DD-PBE0 on HSE06 geometries predicts that Au on Si's site next to Se on Si's site in diamond cubic Si (Fd-3m) (charge +1, spin 1, about C3v symmetry, nucleus: Se with 3 Si at 2.42 to 2.43 Å and 1 Au at 2.74 Å, part of the defect, 2.74 Å from the atom with the most spin) (remark: the ground state is unsure; the isotropic part lacks core polarization) has an isotropic ⁷⁷Se hyperfine coupling a of -13.2 MHz and an axial ⁷⁷Se hyperfine coupling b (A∥ = a + 2b) of -1.98 MHz.